Simulation summary

## N2H4* → NH2NH* + H* on Mo(110) precovered with 7.1 NH/nm², 1.12 nm² cell
optB88-vdW//rev-vdW-DF2 results
remark: the same calculation in rev-vdW-DF2 missed its lab check on clean surfaces' barriers; the layer rearranges into a lower form than its reference; the layer has a lower arrangement that the search missed; the layer rearranges into a higher form than its reference, and a lower one may exist; the search may have missed a lower arrangement of the layer
reverse activation barrier from the separately adsorbed products: 1.84 eV

## surface reaction CH3CH2OH(ads) → CH3CHOH(ads) + H(ads) on Ru(0001) precovered with 1.9 ethylcyclopentadienyl groups per nm², 1.59 nm² cell
RPBE//rev-vdW-DF2 results
reverse activation barrier from the separately adsorbed products: 1.44 eV
energy of the transition state relative to the gas-phase reactant: 1.77 eV

## SiH4* dissociation into SiH3* + H* on the Rh(111) surface at an acac coverage of 1.3 nm⁻², 1.57 nm² cell, acac: acetylacetonate
r2SCAN+rVV10//rev-vdW-DF2 results
remark: the same calculation in rev-vdW-DF2 missed its lab check on clean surfaces' barriers; a bond is so stretched that an adsorbate may be little more than its pieces; an adsorbed state may be short-lived; the path may rise further; only an estimate, as no saddle converged; the slab's lower magnetic state isn't used; further bonds break past the saddle
reverse activation barrier from the separately adsorbed products: 2.99 eV